First-principles data

1. MgY2SnO6 (R-3): r²SCAN+D3(BJ) static dielectric constant 18.2
2. AgScSe<sub>3</sub>Sr (#63): DFT-PBEsol (remark: doubtful) static dielectric constant 26.2